According to r2SCAN+D3(BJ), Ge substituting for P in AuPSe4 [P-1] (1 in 6) has a substitution energy of 0.3 eV. At the DFT-LDA level, a neutral interstitial Cu atom (Cuᵢ) in ordered PbS₀.₂₅Se₀.₇₅ [Pmm2] (32-atom cell, from the pure elements) (remark: doubtful: it includes the strain energy of another functional's geometry) shows a defect formation energy of 0.8 eV.